Computed values

1. NaLiTe (F-43m, no. 216): DFT-PBEsol orientationally averaged effective hole mass (harmonic average) 0.556 m0, G<sub>H</sub> 10.48 GPa, polycrystalline Young's modulus (Hill) 27.31 GPa, single-crystal elastic constant C11 39.34 GPa, single-crystal elastic constant C12 15.04 GPa
2. Sc<sub>4</sub>Ir<sub>2</sub>Cu (R-3m, no. 166): BEEF-vdW D(E) averaged from about 0.2 eV below to about 0.2 eV above E<sub>F</sub> 0.716 states/eV per atom
3. K2NaYI6 (R3): DFT-PBEsol (remark: doubtful) conduction-band effective mass 2.31 m0
4. CsCdP (P4/nmm, no. 129): DFT-PBEsol conduction-band effective mass 0.26 m0
5. CaMgZnWO6 (R3): r2SCAN+D3(BJ) maximum phonon frequency at Γ (simulation cell) 799.0 1/cm, energy of mixing ΔE<sub>mix</sub> (reference states: CaZn<sub>2</sub>WO<sub>6</sub> and CaMg<sub>2</sub>WO<sub>6</sub>, both in space group R3) 7.722 meV per atom
6. BeZnSeTe (R3m, no. 160): DFT (LDA) (remark: doubtful: it includes the strain energy of another functional's geometry) formation energy from the elements -0.54 eV/atom
7. Cs<sub>4</sub>KCuO<sub>2</sub>Se (P4/mmm, no. 123): r2SCANh computed direct band gap 1.833 eV
8. CoAgTe<sub>4</sub> (P2/m, no. 10), pressure: 0.5 GPa: DFT (LDA) lowest optical-branch frequency at the BZ center (negative for an imaginary mode) 69.84 1/cm
9. CrNbC<sub>2</sub> (Pmm2, no. 25): DFT-HSE06 v<sub>t</sub> (polycrystal) 4.006 km s⁻¹, θ<sub>D</sub> from elastic constants 627.9 K
10. MoAl4 (I4/m): LDA (VWN) D(E) averaged from about 0.2 eV below to about 0.2 eV above E<sub>F</sub> 0.521 states/eV per atom
11. Mg<sub>2</sub>ZnS<sub>3</sub> (P-3m1, no. 164): PET-OMat-S (machine-learned potential) formation energy from the elements -1.11 eV/atom
12. Rb<sub>2</sub>FeRuO<sub>6</sub> (R3m, no. 160): MACE-MPA-0 (machine-learned potential) G<sub>H</sub> 21.65 GPa, polycrystalline Young's modulus (Hill) 56.12 GPa, maximum phonon frequency at Γ (simulation cell) 642.3 1/cm, ν<sub>H</sub> 0.296, v<sub>L</sub> (polycrystal) 4.213 km s⁻¹, v<sub>t</sub> (polycrystal) 2.269 km s⁻¹